DFT results

According to LDA, triclinic C6H8Te4 (space group P1, no. 1) (at a pressure of 4 GPa) has a direction-averaged hole mass m_h (harmonic mean) of 0.781 mₑ.
At the LDA level, orthorhombic CGa4O4 (space group Cmc2_1, no. 36) (remark: doubtful) shows a direction-averaged hole mass m_h (harmonic mean) of 2.693 mₑ.